At the r2SCAN+rVV10 level, polar orthorhombic (Pca21) ZrO2 with Y on 12.5% of the cation sites and compensating vacancies on 3.12% of the O sites ((001) film at +2% biaxial strain, one quasi-random Zr28Y4O62 cell, single domain, axis 1 the long one and 3 along the polarization as counted from fluorite) (remark: not checked against measurements; a more distorted form of the stress-free polar phase is lower) shows a stiffness coefficient C44 of 70 GPa, a stiffness coefficient C55 of 57 GPa and a stiffness coefficient C66 of 84 GPa.
At the r²SCAN level, magnesium-doped Hf0.5Zr0.5O2 in the polar Pca2_1 phase, Mg on 3.12% of cation sites with compensating V_O on 1.56% of O sites ((111) film at 0% biaxial strain, one quasi-random Zr16Hf15MgO63 cell, single domain, axis 1 the long one and 3 along the polarization as counted from fluorite) (remark: not checked against measurements) shows a stiffness coefficient C44 of 84 GPa, a stiffness coefficient C55 of 78 GPa and a stiffness coefficient C66 of 117 GPa.
According to r2SCAN+rVV10, Sn-alloyed polar Pca2₁ HfO2 with Sn on 25% of cation sites (stress-free, one quasi-random Hf24Sn8O64 cell, single domain, axis 1 the long one and 3 along the polarization as counted from fluorite) (remark: not checked against measurements) has a stiffness coefficient C44 of 93 GPa, a stiffness coefficient C55 of 66 GPa and a stiffness coefficient C66 of 124 GPa.
At the r2SCAN+rVV10 level, polar orthorhombic (Pca21) HfO2 with In on 12.5% of the cation sites and Ta on 12.5% of the cation sites (stress-free, one quasi-random Hf24In4Ta4O64 cell, single domain, axis 1 the long one and 3 along the polarization as counted from fluorite) (remark: not checked against measurements) shows a stiffness coefficient C44 of 94 GPa, a stiffness coefficient C55 of 89 GPa and a stiffness coefficient C66 of 131 GPa.
According to HSE06, polar orthorhombic (Pca21) Hf0.5Zr0.5O2 with Ga on 3.12% of the cation sites and Ta on 3.12% of the cation sites (stress-free, one quasi-random Hf15Zr15GaTaO64 cell, single domain, axis 1 the long one and 3 along the polarization as counted from fluorite) (remark: not checked against measurements) has a stiffness coefficient C44 of 89 GPa, a stiffness coefficient C55 of 80 GPa and a stiffness coefficient C66 of 121 GPa.
According to r2SCAN+rVV10, O-deficient orthorhombic Pca2_1 Hf0.5Zr0.5O2 with uncompensated vacancies on 1.56% of the O sites ((001) film at -2% biaxial strain, one quasi-random Hf16Zr16O63 cell, single domain, axis 1 the long one and 3 along the polarization as counted from fluorite) (remark: not checked against measurements) has a stiffness coefficient C44 of 96 GPa, a stiffness coefficient C55 of 106 GPa and a stiffness coefficient C66 of 153 GPa.
At the r²SCAN level, Al-substituted polar orthorhombic ZrO2 with Al on 6.25% of cation sites, having compensating vacancies on 1.56% and uncompensated vacancies on 3.12% of its O sites (stress-free, one quasi-random Zr30Al2O61 cell, single domain, axis 1 the long one and 3 along the polarization as counted from fluorite) (remark: not checked against measurements) shows a stiffness coefficient C44 of 71 GPa, a stiffness coefficient C55 of 58 GPa and a stiffness coefficient C66 of 94 GPa.
According to r2SCAN+rVV10, polar orthorhombic (Pca21) Hf0.5Zr0.5O2 with Lu on 12.5% of the cation sites and Nb on 12.5% of the cation sites (stress-free, one quasi-random Hf12Zr12Lu4Nb4O64 cell, single domain, axis 1 the long one and 3 along the polarization as counted from fluorite) (remark: not checked against measurements) has a stiffness coefficient C44 of 88 GPa, a stiffness coefficient C55 of 87 GPa and a stiffness coefficient C66 of 127 GPa.
According to HSE06, polar o-ZrO2 co-doped with cation-site Ga (6.25%) and anion-site F (3.12%) (stress-free, one quasi-random Zr30Ga2O62F2 cell, single domain, axis 1 the long one and 3 along the polarization as counted from fluorite) (remark: not checked against measurements) has a stiffness coefficient C44 of 81 GPa, a stiffness coefficient C55 of 63 GPa and a stiffness coefficient C66 of 102 GPa.
At the r²SCAN level, Pca2_1 ZrO2:(La,Ti) with 6.25% La and 3.12% Ti on the cation sublattice and 1.56% charge-compensating V_O on the O sublattice (stress-free, one quasi-random Zr29La2TiO63 cell, single domain, axis 1 the long one and 3 along the polarization as counted from fluorite) (remark: not checked against measurements) shows a stiffness coefficient C44 of 76 GPa, a stiffness coefficient C55 of 60 GPa and a stiffness coefficient C66 of 96 GPa.
At the GGA-PBEsol level, polar orthorhombic (Pca21) Hf0.5Zr0.5O2 with Y on 3.12% of the cation sites, Sc on 3.12% of the cation sites and compensating vacancies on 1.56% of the O sites (stress-free, one quasi-random Hf15Zr15YScO63 cell, single domain, axis 1 the long one and 3 along the polarization as counted from fluorite) (remark: not checked against measurements) shows a stiffness coefficient C44 of 80 GPa, a stiffness coefficient C55 of 80 GPa and a stiffness coefficient C66 of 114 GPa.
According to HSE06, polar orthorhombic (Pca21) HfO2 with Al on 12.5% of the cation sites and compensating vacancies on 3.12% of the O sites, with the dopants filling adjacent cation planes in turn, normal to the polar phase's a axis (stress-free, Hf28Al4O62 cell, single domain, axis 1 the long one and 3 along the polarization as counted from fluorite) (remark: not checked against measurements; the polar phase is strongly distorted) has a stiffness coefficient C44 of 89 GPa, a stiffness coefficient C55 of 23 GPa and a stiffness coefficient C66 of 84 GPa.
At the HSE06 level, Zr-alloyed polar Pca2₁ HfO2 with Zr on 25% of cation sites (stress-free, one quasi-random Hf24Zr8O64 cell, single domain, axis 1 the long one and 3 along the polarization as counted from fluorite) (remark: not checked against measurements) shows a stiffness coefficient C44 of 98 GPa, a stiffness coefficient C55 of 91 GPa and a stiffness coefficient C66 of 133 GPa.
At the r²SCAN level, polar o-ZrO2 co-doped with cation-site La (3.12%) and anion-site F (1.56%) (stress-free, one quasi-random Zr31LaO63F cell, single domain, axis 1 the long one and 3 along the polarization as counted from fluorite) (remark: not checked against measurements) shows a stiffness coefficient C44 of 84 GPa, a stiffness coefficient C55 of 78 GPa and a stiffness coefficient C66 of 114 GPa.
According to LDA, polar orthorhombic (Pca21) HfO2 with Ba on 6.25% of the cation sites and compensating vacancies on 3.12% of the O sites (stress-free, one quasi-random Hf30Ba2O62 cell, single domain, axis 1 the long one and 3 along the polarization as counted from fluorite) (remark: not checked against measurements) has a stiffness coefficient C44 of 91 GPa, a stiffness coefficient C55 of 87 GPa and a stiffness coefficient C66 of 114 GPa.
At the r²SCAN level, scandium-doped Hf0.5Zr0.5O2 in the polar Pca2_1 phase, Sc on 12.5% of cation sites with compensating V_O on 3.12% of O sites (stress-free, one quasi-random Hf14Zr14Sc4O62 cell, single domain, axis 1 the long one and 3 along the polarization as counted from fluorite) (remark: not checked against measurements) shows a stiffness coefficient C44 of 69 GPa, a stiffness coefficient C55 of 55 GPa and a stiffness coefficient C66 of 90 GPa.